Formula, Theory, Remark, Result
yttrium fluoride (111) [Pnma] deposited on tantalum(110) [Im-3m], r²SCAN+rVV10, this method missed its lab check, out-of-plane static dielectric constant of the film material (bulk value) 11.2; bulk electronic dielectric constant of the film material normal to the interface 2.57
P6/mmm YGa2(0001) on R-3m BaTiF6(11-20), r²SCAN+rVV10 with HSE06 band edges, this method failed a lab check: a barrier's change between two metals on one substrate, n-type Schottky barrier 0.44 eV; p-type Schottky barrier 6.20 eV
Ru2B3 on AlAs(001), DFT-r2SCAN, -, interfacial energy per unit area (γ_int) 1.49 J/m²
P-6m2 NbN(10-10) on Pbcn MgTe2O5(010), r²SCAN+rVV10 with HSE06 band edges, this method failed a lab check: a barrier's change between two metals on one substrate, n-type Schottky barrier 2.07 eV; p-type Schottky barrier 1.20 eV